{"compound": "Mg₂NiGa₈", "space_group": "#123", "system": "neutral V(Ga) defect (site 1 of 3), 33 atoms per supercell", "method": "PBEsol", "density of states within about 0.4 eV of the Fermi energy [states/eV per atom]": 0.352}
{"compound": "Ni₃PtSi₄Ge₄", "space_group": "#139", "method": "PBEsol", "vL (polycrystal) [km s⁻¹]": 5.149, "speed of sound (shear waves, polycrystal) [km s⁻¹]": 2.292, "elastic Debye temperature θD [K]": 313.3}
{"compound": "LaYAuZn", "space_group": "#99", "method": "BLYP", "remark": "doubtful: it includes the strain energy of another functional's geometry", "heat of formation [eV/atom]": -0.65}
{"compound": "BaSrAgSb", "space_group": "#216", "method": "LDA", "theoretical electronic band gap [eV]": 0.19}